First-principles data

Calculations on a neutral O interstitial in In3AlP4 (P-4m2) (32-atom cell) with PBEsol yield a largest shift of a host atom of 0.512 Å.
With PBEsol, we obtain for a neutral copper interstitial in cadmium gallium oxide Cd3Ga2O6 (Cm) (33-atom supercell) a largest shift of a host atom of 1.978 Å.
With PBE, we obtain for a neutral mercury self-interstitial in cadmium mercury sulfide Cd4HgS5 (Cm) (30-atom supercell) a largest shift of a host atom of 1.182 Å.
With PBE+D3(BJ), we obtain for a neutral zirconium self-interstitial in ZrSn3S3Se5 (Pm) (24-atom supercell) a largest shift of a host atom of 0.381 Å.
With PBE, we obtain for a neutral copper interstitial in aluminum gallium antimonide AlGa3Sb4 (P-43m) (32-atom supercell) a largest shift of a host atom of 0.100 Å.
Calculations on a neutral W interstitial in NbWSSe3 (P3m1) (24-atom cell) with PBE+D3(BJ) yield a largest shift of a host atom of 0.163 Å.
With PBEsol, we obtain for a neutral indium self-interstitial in zinc-blende InAs (32-atom supercell) a largest shift of a host atom of 0.293 Å.
With PBE+D3(BJ), we obtain for a neutral oxygen interstitial in BiSb3Te6 (Cm) (30-atom supercell) a largest shift of a host atom of 0.528 Å.
Calculations on a neutral oxygen interstitial in beta-Si3N4 (P6_3/m) (28-atom supercell) with PBE yield a largest shift of a host atom of 0.174 Å.
Calculations on a neutral lithium interstitial in CuAlNBr (I2_12_12_1) (+1.6% biaxial epitaxial strain on (001) (ordered-phase indexing), 32-atom simulation cell) with PBEsol yield a largest shift of a host atom of 0.197 Å.
With PBE, we obtain for a neutral Si interstitial in SnSiC2 (P63mc) (32-atom cell) a largest shift of a host atom of 1.175 Å.
Calculations on a neutral gallium self-interstitial in gallium aluminum nitride GaAlN2 (Cm) (48-atom supercell) with PBE yield a largest shift of a host atom of 0.883 Å.
With PBE, we obtain for a neutral tungsten self-interstitial in WSiC2 (P6_3mc) (32-atom supercell) a largest shift of a host atom of 1.605 Å.
Calculations on a neutral copper interstitial in Sr2H3I (P-3m1) (24-atom supercell) with PBE yield a largest shift of a host atom of 0.845 Å.
Calculations on a neutral Hg interstitial in CdHgS2 (Cm) (under -2.4% of biaxial strain in the (10-10) plane, 32-atom cell) with PBEsol yield a largest shift of a host atom of 0.267 Å.
Calculations on a neutral oxygen interstitial in potassium iron fluoride KFeF3 (I4/mcm) (30-atom supercell) with PBEsol yield a largest shift of a host atom of 2.590 Å.